Simulation summary

P incorporated on the Se sublattice in a sheet of MoSSe (site fraction 1/12) was studied in HISS, where its calculated max. energy gap near E_F equals 1.117 eV, its calculated electronic gap between occupied and empty levels equals 0.929 eV, its M_tot per cell equals 1 μB and its maximum local spin moment equals 0.322 μB.
B incorporated on the Be sublattice (site 1 of 2) in Be₂MgTe₃ (Cc, No. 9) (site fraction 1/12) was studied in DD-RSH-CAM, where its calculated max. energy gap near E_F equals 2.055 eV and its calculated electronic gap between occupied and empty levels equals 0.000 eV.